Cr4N in Cmmm was studied in PBEsol (remark: doubtful: it relaxed to a cell whose proportions differ from the given one's by over 8%), where its lowest zone-center optical phonon frequency (negative if imaginary) equals 59.05 cm⁻¹.
K4IBrCl2F4 in Amm2 was studied in PBEsol, where its lowest zone-center optical phonon frequency (negative if imaginary) equals 34.06 cm⁻¹, its ⟨ε_∞⟩ equals 2.729 and its direction-averaged n(0) equals 1.652.